Calculated properties

According to AM05, Cd3TiRh4 [P4/mmm] has a D(E) averaged from about 0.2 eV below to about 0.2 eV above EF of 0.457 states/eV per atom.
According to GGA-PBEsol, Sr2AuO2Br [R-3m] (at the lattice parameters of Sr2AgO2Br) (remark: without LO-TO splitting) has an ω_max(Γ) of 591 cm^-1.